Computed values

DFT (PBEsol) gives T′-CuLa2O4 [I4/mmm, #139] (under +1.2% shear between [100] and [001]) a theoretical band-gap energy of 0.0 eV.
r2SCAN meta-GGA gives Mo4Se3 [R-3m, #166] a theoretical density of 8.305 g/cm3, an average nearest-neighbor distance of 2.515 Å, a unit cell dimension a of 3.190 Å, a unit cell dimension c of 42.25 Å and a mean radius of the first coordination shell around the molybdenum site of 2.548 Å.
RPA@PBEsol gives NiCoCaSi2 [I-4m2, #119] (remark: doubtful: it includes the strain energy of another functional's geometry) a ΔEf of -0.5 eV/atom.
r2SCAN+D3(BJ) gives C26H26Br2N2O3 [P-1] (remark: doubtful) a conduction-band effective mass of 6.08 m_e.